Relaxed structures from a DFT study of these cases:
- an O vacancy with added H near the interface of Al2O3 on As-terminated GaAs(001)
- an O vacancy near the interface of Al2O3 on As-terminated GaAs(001)

They can include metastable forms and reference structures, such as a clean host or a free molecule. Learned potentials proposed many of the starting structures, and made any amorphous part.

A periodic cell (Al56As56Ga48H4O78), relaxed in r2SCAN:
242
Lattice="11.3358 0 0 0 11.3358 0 -0.0883 -0.3394 31.3893" pbc="T T T"
As 9.649 3.443 0.054
As 3.678 3.528 0.247
As 1.186 6.537 0.286
As 7.547 7.259 0.303
As 0.909 0.369 0.384
H 0.118 5.475 0.493
As 10.344 9.992 0.546
As 4.88 10.107 0.746
As 6.589 0.551 0.938
Ga 8.603 5.244 1.397
Ga 11.204 2.471 1.604
Ga 5.412 2.652 1.747
Ga 2.747 5.242 1.7
Ga 0.072 8.044 1.826
Ga 5.936 8.135 1.882
Ga 2.795 10.98 1.892
Ga 8.618 10.903 2.087
As 7.123 3.92 3.023
As 9.886 6.632 3.134
As 4.292 6.688 3.073
As 1.368 3.799 3.157
As 4.174 1.124 3.296
As 9.993 1.117 3.306
As 1.492 9.444 3.273
As 7.197 9.487 3.46
Ga 5.711 5.273 4.517
Ga 8.473 2.518 4.592
Ga -0.006 5.241 4.566
Ga 2.929 8.02 4.633
Ga 2.767 2.499 4.695
Ga 8.607 7.995 4.731
Ga 0.06 10.928 4.652
Ga 5.666 10.986 4.673
As 7.128 1.05 6.049
As 4.3 3.884 6.024
As 1.471 6.613 6.021
As 1.449 0.998 6.105
As 9.933 3.86 6.053
As 7.106 6.616 6.07
As 4.298 9.489 6.061
As 10.012 9.483 6.08
Ga 0.012 2.416 7.483
Ga 5.704 2.451 7.454
Ga 2.892 5.248 7.486
Ga 8.54 5.239 7.5
Ga 0.103 8.054 7.46
Ga 5.731 8.077 7.482
Ga 2.893 10.908 7.489
Ga 8.56 10.923 7.455
As 4.334 0.996 8.882
As 9.97 0.978 8.916
As 1.478 3.807 8.9
As 7.139 3.81 8.907
As 4.321 6.655 8.916
As 10.001 6.654 8.879
As 1.5 9.462 8.894
As 7.17 9.486 8.894
Ga 2.91 2.381 10.318
Ga 8.549 2.396 10.336
Ga 0.062 5.231 10.317
Ga 5.75 5.229 10.334
Ga 2.917 8.076 10.338
Ga 8.611 8.067 10.317
Ga 0.074 10.86 10.306
Ga 5.764 10.924 10.312
As 1.508 0.92 11.71
As 4.358 3.778 11.737
As 9.962 3.832 11.739
As 1.499 6.633 11.735
As 7.211 6.632 11.732
As 4.348 9.508 11.727
As 7.199 0.949 11.776
As 10.028 9.448 11.772
Ga 0.027 2.318 13.062
Ga 2.936 5.212 13.124
Ga 5.812 8.097 13.098
Ga 5.775 2.363 13.195
Ga 0.114 8.026 13.216
Ga 2.939 10.893 13.209
Ga 8.643 10.874 13.22
Ga 8.583 5.235 13.253
As 1.506 3.683 14.398
As 4.418 6.659 14.461
As 10.092 0.94 14.61
As 4.375 0.951 14.629
As 1.574 9.405 14.636
As 7.199 9.44 14.59
As 7.176 3.769 14.651
As 10.048 6.63 14.706
Ga 0.106 4.946 15.924
Ga 2.934 2.465 15.995
Ga 5.658 5.191 15.992
Ga 3.112 8.041 16.017
Ga 8.635 2.319 16.072
Ga 5.807 10.835 16.072
Ga 0.263 10.887 16.118
Ga 8.667 8.184 16.156
As 2.12 5.952 17.038
As 9.725 9.999 17.319
As 3.896 4.241 17.44
As 1.833 0.885 17.466
As 7.089 1.009 17.523
H 6.003 2.102 17.512
As 10.276 3.468 17.514
As 7.101 6.628 17.461
As 4.603 9.216 17.538
Al 9.126 5.465 18.082
H 1.687 6.22 18.463
Al 3.637 10.949 18.916
O 9.608 6.097 19.622
Al 9.776 9.826 19.74
O 4.978 0.532 19.839
O 10.91 8.295 19.937
O 7.995 10.164 19.939
Al 6.909 6.319 19.966
O 2.32 10.53 20.053
Al 6.991 0.259 20.197
O 2.326 7.668 20.193
O 5.13 6.299 20.33
O 2.514 2.105 20.354
Al 1.143 9.136 20.357
Al 1.234 0.701 20.507
O 8.014 1.779 20.511
O 5.268 3.357 20.531
O 7.675 4.762 20.52
O 11.182 10.764 20.459
Al 4.232 1.929 20.642
O 0.052 2.105 20.637
O 0.261 4.813 20.631
Al 4.171 7.806 20.675
O 2.724 4.782 20.774
Al 1.539 6.104 20.784
O 7.775 7.599 20.764
Al 9.775 4.858 20.931
Al 9.577 7.493 20.942
Al 7.011 3.222 20.961
Al 1.376 3.424 20.96
O 5.41 8.998 21.096
Al 4.441 4.872 21.18
Al 9.763 1.753 21.268
Al 7.324 9.218 21.512
O 9.444 9.163 21.764
O 9.45 3.38 22.005
O 7.004 11.069 22.014
O 0.977 9.177 22.133
O 9.745 6.155 22.157
O 1.58 0.681 22.33
Al 10.808 10.253 22.345
O 4.295 1.6 22.384
O 3.682 7.696 22.393
O 9.951 0.518 22.492
O 1.267 6.516 22.505
O 6.818 2.903 22.712
O 4.754 4.944 22.838
O 1.38 3.543 22.88
Al 3.203 0.337 23.038
Al 2.063 8.079 22.982
Al 4.955 8.877 22.957
O 6.744 8.669 23.21
O 3.808 10.141 23.248
Al 8.418 3.109 23.453
Al 1.261 1.914 23.608
Al 5.394 2.286 23.592
Al 7.471 0.162 23.669
Al 1.284 5.185 23.67
Al 9.521 5.989 23.878
O 11.086 10.399 24.145
O 8.495 1.587 24.25
O 5.942 0.765 24.417
O 8.472 4.574 24.371
O 8.803 7.459 24.413
O 2.665 1.209 24.498
Al 9.939 0.486 24.572
O 11.201 1.882 24.628
Al 4.581 5.141 24.555
O 11.068 5.407 24.619
O 2.691 5.649 24.616
O 8.607 10.465 24.575
O 1.974 8.576 24.684
Al 6.683 7.733 24.758
O 4.923 8.233 24.762
O 4.88 3.342 24.859
O 6.288 5.994 25.052
Al 9.076 8.934 25.321
Al 0.704 9.638 25.375
Al 3.548 8.915 25.612
Al 7.49 4.968 25.849
Al 5.515 0.223 26.059
O 4.074 10.542 26.073
Al 2.742 0.604 26.192
O 7.538 8.526 26.239
O 10.678 8.82 26.279
Al -0.068 2.041 26.418
Al 10.795 5.148 26.416
Al 2.692 6.029 26.38
O 1.586 10.64 26.424
O 10.196 0.606 26.522
O 4.129 5.045 26.462
O 9.002 5.675 26.631
Al 4.707 3.388 26.653
O 4.436 1.511 26.808
O 1.678 2.032 26.791
O 6.538 3.842 26.912
O 3.161 7.703 26.895
O 6.906 -0.052 26.976
O 10.573 3.531 27
O 1.076 5.647 26.97
Al 7.677 8.432 27.965
Al 11.086 8.726 28.072
Al 10.292 0.357 28.279
O 3.741 3.167 28.397
Al 8.832 5.696 28.415
Al 1.719 2.421 28.541
O 7.403 6.764 28.484
O 9.378 8.617 28.603
Al 6.913 0.147 28.681
Al 4.423 1.421 28.721
O 11.191 1.808 28.714
Al 6.791 3.594 28.687
O 1.022 7.664 28.652
Al 2.946 7.748 28.69
O 0.124 10.367 28.707
O 10.522 5.546 28.802
O 8.451 4.057 28.885
Al 1.015 5.78 28.886
O 2.627 0.92 29.015
O 6.225 1.95 28.96
O 2.89 5.93 29.015
O 5.115 -0.201 29.059
O 8.774 0.035 29.135
Al 10.535 3.587 29.066
O 1.062 3.937 29.162
O 4.824 7.806 29.272
O 2.928 9.457 29.345
O 7.088 9.534 29.252
O 5.64 4.883 29.356
Al 1.727 10.77 29.494
Al 3.886 4.52 29.579
Al 6.09 6.584 29.716
Al 4.736 9.556 29.731
Al 8.796 9.733 29.942
H 6.886 0.387 30.874
